Computed values

* C11H9CeN2O7 [P-1]: r²SCAN+rVV10 minimum H–O interatomic distance 0.98 Å, minimum N–H interatomic distance 1.04 Å, minimum H–C interatomic distance 1.08 Å, minimum C–O interatomic distance 1.26 Å, minimum N–C interatomic distance 1.32 Å, nearest-neighbour spacing d(C–C) 1.39 Å